Computed values

| compound | symmetry | case | theory | result | experiment |
|---|---|---|---|---|---|
| Sr2Ca2Bi2O | No. 44 | (1 0 0) slab, 12.0 Å thick film | r²SCAN | surface energy 0.8 J/m² | - |
| anti-CdCl2-type Cs2O | No. 166 | (11-20) slab, 6.2 Å thick film | r²SCAN | calculated E_gap 1.1 eV | bulk Cs2O (R-3m): band gap = 2.0 eV |
| TiMoPt2Ni2 | Cm | (010) surface, 6.8 Å film | r²SCAN | work function φ 4.5 eV | - |
| Si4Ge3C | P-43m | - | GFN1-xTB (tight binding) | density of states within about 0.4 eV of the Fermi energy 0.173 states/eV per atom | - |